DFT results

1. Mn2OSe (I-42d), using the Zn2OSe cell parameters: PBEsol (remark: without LO-TO splitting) top optical phonon 458 cm-1
2. BaLaAg2Zn2 (P-3m1): PBEsol (remark: without LO-TO splitting) top optical phonon 150 cm-1